{"compound": "C2H2N6O4", "space_group": "#14", "system": "under 6 GPa pressure", "method": "HSE06+D3(BJ)", "lowest optical phonon at the zone centre (negative if imaginary) [cm⁻¹]": 49.54}
{"compound": "BaAuNiF6", "space_group": "#5", "method": "r2SCAN", "remark": "doubtful: the cells may be in different spin or electronic states, so their differences needn't come from the stated change", "net magnetic moment [μB per atom]": 0.11}
{"compound": "Ag2HgSnS2Se2", "space_group": "#38", "method": "HSE06", "remark": "doubtful", "median energy of the optical transitions [eV]": 4.611}
{"compound": "PtC2O4", "space_group": "#14", "method": "WC", "remark": "doubtful", "mean electron effective mass [electron masses]": 1.64}
{"compound": "IrCuS4", "space_group": "#65", "method": "PBEsol", "density of states within about 0.2 eV of the Fermi level [states/eV per atom]": 0.867}
{"compound": "ordered YIn0.5Ga0.5CO", "space_group": "#156", "method": "PBEsol", "bulk modulus [GPa]": 145}
{"compound": "Zr3TiS8", "space_group": "R-3m", "method": "r2SCAN0", "computed band gap [eV]": 2.21}
{"compound": "ZrCrSb", "space_group": "#62", "method": "r2SCAN", "formation energy [eV per atom]": -0.47}
{"compound": "GeSeTe", "space_group": "#156", "method": "optB88-vdW", "lowest optical phonon at the zone centre (negative if imaginary) [cm⁻¹]": 100.6}
{"compound": "LaAlSe2", "space_group": "Cm", "system": "at 3 GPa", "method": "HSE06", "remark": "doubtful", "computed smallest direct gap [eV]": 1.021}
{"compound": "Sn2ZnCdTe4", "space_group": "P3m1", "system": "-1% biaxial strain in the (0001) plane", "method": "HSE06", "computed band gap [eV]": 0.43}
{"compound": "La3NbO7", "space_group": "#63", "method": "r2SCAN", "remark": "doubtful", "mean electron effective mass [electron masses]": 1.52}